[r²SCAN+rVV10] methyl-terminated amorphous SiO2 with residual OH (2.8 Si-CH3 and 1.4 OH per nm²), a model of SiOCH, reaction OH* + BuCCH → C6H9* + H2O (BuCCH = 1-hexyne), cell footprint 1.45 nm² (remark: one patch of a glass that a learned potential made; the slab may have a lower form): d_TS(H–O) of the bond formed in the reaction = 1.38 Å, d_TS(Si–C) of the bond formed in the reaction = 2.09 Å, d_TS(C–H) of the bond cleaved in the reaction = 1.23 Å, d_TS(Si–O) of the bond cleaved in the reaction = 1.79 Å, lower bound on the imaginary frequency of the transition state = 598 cm^-1
[r²SCAN+rVV10] Cu2O(100) with 5.6×10¹⁴ cm⁻² bridging OH (copper native oxide model), reaction OH* + H2 → H* + H2O, cell footprint 1.43 nm²: d_TS(H–O) of the bond formed in the reaction = 1.52 Å, d_TS(Cu–H) of the bond formed in the reaction = 1.60 Å, transition-state distance of the cleaved H-H bond = 0.88 Å, shorter of the two scissile copper–oxygen bond distances at the transition state = 1.82 Å, copper–oxygen distance in the transition state for the longer of the two such bonds broken in the reaction = 2.47 Å, lower bound on the imaginary frequency of the transition state = 331 cm^-1
[r²SCAN+rVV10] amorphous Al2O3 with 7.2 OH per nm², reaction PhPO3H2 → C6H6O3P* + H* (by O-H scission; PhPO3H2 = phenylphosphonic acid), 1.11 nm² cell (remark: one patch of a glass that a learned potential made; other bonds change too; the slab has a lower form): d_TS(H–O) of the bond formed in the reaction = 1.29 Å, d_TS(O–Al) of the bond formed in the reaction = 1.87 Å, d_TS(O–H) of the bond cleaved in the reaction = 1.17 Å, lower bound on the imaginary frequency of the transition state = 492 cm^-1
[r²SCAN+rVV10] β-phase Si3N4(0001) covered by 6.0 OH and 6.0 NH per nm², reaction O-H* + RuO4 → O-RuO3(OH)*, cell footprint 1.50 nm² (remark: the slab has a lower form): d_TS(H–O) of the bond formed in the reaction = 1.08 Å, d_TS(Ru–O) of the bond formed in the reaction = 2.34 Å, d_TS(O–H) of the bond cleaved in the reaction = 1.39 Å, lower bound on the imaginary frequency of the transition state = 502 cm^-1, ZPE correction to E_TS (reference: separated reactants) = -0.08 eV
[r²SCAN+rVV10] amorphous WO3 with 4.1 OH per nm² (a model of tungsten's native oxide), carrying the product of O-H* + MoO2Cl2 → O-MoO2Cl* + HCl, reaction MoO2Cl* + H2 → (MoO2Cl·H2)* (with its H-H bond parted), cell footprint 1.46 nm² (remark: one patch of a glass that a learned potential made; the precursor's own reaction is doubtful): H-O distance at the transition state (a bond that the reaction forms, shorter of two) = 1.27 Å, H-O distance at the transition state (a bond that the reaction forms, longer of two) = 1.29 Å, transition-state distance of the cleaved H-H bond = 1.05 Å, lower bound on the imaginary frequency of the transition state = 1689 cm^-1
[r²SCAN+rVV10] a-HfO2 with an OH site density of 6.7 sites/nm², reaction C6H12BO3* + H* → C6H13BO3 at a full inhibitor layer of pinacolborane (bound by HBpin + H* → BC6H12O2* + H2; 3.3 per nm²), cell footprint 1.19 nm² (remark: one patch of a glass that a learned potential made): d_TS(H–O) of the bond formed in the reaction = 0.98 Å, d_TS(O–H) of the bond cleaved in the reaction = 2.06 Å, d_TS(O–Hf) of the bond cleaved in the reaction = 2.41 Å, lower bound on the imaginary frequency of the transition state = 122 cm^-1, zero-point correction to the energy barrier (ΔZPE‡) = 0.00 eV
[r²SCAN+rVV10] bare TiN(100) slab, reaction C5H7O2* + H2 → Hacac + H* at a full inhibitor layer of acetylacetone (enol) (bound by Hacac → C5H7O2* + ½ H2; 3.4 per nm²), cell footprint 1.78 nm²: d_TS(H–O) of the bond formed in the reaction = 0.98 Å, transition-state distance of the cleaved H-H bond = 1.94 Å, shorter of the two scissile oxygen–titanium bond distances at the transition state = 1.89 Å, oxygen–titanium distance in the transition state for the longer of the two such bonds broken in the reaction = 2.22 Å, lower bound on the imaginary frequency of the transition state = 92 cm^-1, ZPE correction to E_TS (reference: separated reactants) = 0.16 eV
[r²SCAN+rVV10] a-TiO2 with an OH site density of 4.1 sites/nm², reaction OH* + Hacac → acac* + H2O (Hacac = acetylacetone (enol)), cell footprint 1.46 nm² (remark: one patch of a glass that a learned potential made): d_TS(H–O) of the bond formed in the reaction = 1.31 Å, d_TS(Ti–O) of the bond formed in the reaction = 2.32 Å, d_TS(O–H) of the bond cleaved in the reaction = 1.11 Å, d_TS(Ti–O) of the bond cleaved in the reaction = 1.94 Å, lower bound on the imaginary frequency of the transition state = 100 cm^-1
[r²SCAN+rVV10] hydroxylated monoclinic ZrO2(-111), with 4.5 bridging OH per nm², reaction O-H* + MoO2Cl2 → O-MoOCl2(OH)*, 1.33 nm² cell: d_TS(H–O) of the bond formed in the reaction = 1.16 Å, d_TS(Mo–O) of the bond formed in the reaction = 2.06 Å, d_TS(O–H) of the bond cleaved in the reaction = 1.29 Å, lower bound on the imaginary frequency of the transition state = 1312 cm^-1
[r²SCAN+rVV10] OH-terminated disordered RuO2 layer on Ru(0001) at 3.8 OH/nm², modelling native ruthenium oxide, reaction pyridine → C5H4N* + H* (by C-H scission), cell footprint 1.57 nm² (remark: one patch of a glass that a learned potential made): d_TS(H–O) of the bond formed in the reaction = 1.26 Å, d_TS(C–H) of the bond cleaved in the reaction = 1.26 Å, lower bound on the imaginary frequency of the transition state = 964 cm^-1
[r²SCAN+rVV10] clean (0001) facet of Ru, reaction C2H3O2* + H2O → AcOH + OH* at a full inhibitor layer of acetic acid (bound by AcOH → C2H3O2* + ½ H2; 7.6 per nm²), cell footprint 1.57 nm²: d_TS(H–O) of the bond formed in the reaction = 1.31 Å, d_TS(O–H) of the bond cleaved in the reaction = 1.11 Å, shorter of the two scissile oxygen–ruthenium bond distances at the transition state = 2.07 Å, oxygen–ruthenium distance in the transition state for the longer of the two such bonds broken in the reaction = 3.50 Å, lower bound on the imaginary frequency of the transition state = 191 cm^-1, ZPE correction to E_TS (reference: separated reactants) = 0.02 eV